Calculated properties

* aqueous-phase [Co(HO2)(OH)(H2O)4], octahedral, quartet, ligand bound by 1 O, protonated at O; ligand, in any protonation state: peroxide: ωB97M-V/SMD//B3LYP-D4 with no outer waters Wiberg bond order from Co to the ligand's O 0.31, Wiberg bond order from Co to hydroxide 0.26, lowest Wiberg bond order from Co to water 0.11, highest Wiberg bond order from Co to water 0.14